Computed values

RPBE//rev-vdW-DF2 gives the reaction MoO2I2* + Zn* → MoO2I* + ZnI* on Mo(110) (remark: the barrier may be too low, as DFT didn't follow the whole path) an E_act vs. separately adsorbed reactants of 0.78 eV.
r²SCAN+rVV10//rev-vdW-DF2 predicts that the reaction CCHCHCHCHC* + O* → CCHCHCCHC* + OH* on Ru(0001) (remark: the same calculation in rev-vdW-DF2 missed its lab check) has an E_act vs. separately adsorbed reactants of 1.81 eV.
r²SCAN+rVV10//rev-vdW-DF2 predicts that the surface step Ti(C2H5)(CH3)Cl2* + H* → Ti(CH3)Cl2* + C2H6* on γ-TiAl(110) terminated by Al (remark: the same calculation in rev-vdW-DF2 missed its lab check; a much lower path may exist; the slab's lower magnetic state isn't used) has an E_act vs. separately adsorbed reactants of 1.47 eV.
RPBE//rev-vdW-DF2 gives the surface reaction CH2C(O)CHC(CH)O* + O* ⟶ CH2C(O)CHC(C)O* + OH* on the Rh(211) slab an E_act vs. separately adsorbed reactants of 1.42 eV.
r²SCAN+rVV10//rev-vdW-DF2 gives HI_ads + O_ads -> OH_ads + I_ads on NiSi2(111) (Si-terminated) (remark: the same calculation in rev-vdW-DF2 missed its lab check; the path may rise further; only an estimate, as no saddle converged) an E_act vs. separately adsorbed reactants of 0.09 eV.
RPBE//rev-vdW-DF2 predicts that the surface step TaCl5* + SiI3* → TaCl4* + SiClI3* on the silicon-terminated (10-12) face of TaSi2 (remark: further bonds break past the saddle) has an E_act vs. separately adsorbed reactants of 1.22 eV.
rev-vdW-DF2 predicts that the surface reaction CH3NC(CH3)NCH* + O* ⟶ CH3NC(CH3)NC* + OH* on the Ir(111) slab (remark: this method missed its lab check) has an E_act vs. separately adsorbed reactants of 1.49 eV.
RPBE//rev-vdW-DF2 gives the reaction SiN(CH3)2* + H* → HN(CH3)2* + Si* on Si-terminated Mo5Si3(110) (remark: the saddle is only one stage's, and another may be higher; DFT didn't follow the whole path) an E_act vs. separately adsorbed reactants of 2.12 eV.